Simulation summary

crystal; system; theory; remark; lowest unoccupied level of the slab (after the step, with any gaseous product gone, relative to vacuum) [eV]
OH/H-terminated Si0.5Ge0.5(100) (OH on Si and H on Ge in each dimer, alternating sides of the row); etch step (*GeH)(*Si)2Si(OH) + H2O(g) + H2O(g) → (*Si)2Si(OH)2 + *GeH2 + H2O(g) (H2O breaking the Si-Ge dimer bond, with a second H2O as the proton's relay), Si site with initial bond lengths Si–O 1.66 Å, Si–Si 2.35 and 2.36 Å, Si–Ge 2.47 Å, cleavage of the 2.47 Å bond, 1.22 nm² surface cell; HSE06-D3(BJ)//r2SCAN+rVV10; "its k-points omit Γ, so the gap may be too wide; one random arrangement of the alloy"; -3.12
AlN(000-1) under H coverage; "reaction SiH2Cl2(g) + H* → SiH2Cl* + HCl(g) (exchange with a surface group; the molecule's Cl atom bonds to the surface group's H atom, and the rest of the molecule stays on the surface) at a surface N atom, 0.75 ML H (per top-layer atom), cell area 1.00 nm²"; HSE06-D3(BJ)//r2SCAN+rVV10; its k-points omit Γ, so the gap may be too wide; -0.89
a-SiO2 at a surface coverage of 4.1 OH/nm²; "reaction O-H* + O-P(NMe2)2* → (O)2P(NMe2)* + HNMe2 (later ligand exchange; following O-H* + P(NMe2)3 → O-P(NMe2)2* + HNMe2; the grafted P is bonded to one O of the surface), periodic cell with a 1.45 nm² cross section"; HSE06-D3(BJ)//r2SCAN+rVV10; one patch of a glass that a learned potential made; -1.33
hydroxylated α-Al2O3(0001) with 15.3 bridging OH per nm²; reaction O-H* + ZnMe2 → O-ZnMe* + CH4 (first ligand exchange), periodic cell with a 1.37 nm² cross section; HSE06-D3(BJ)//r2SCAN+rVV10; -; -1.00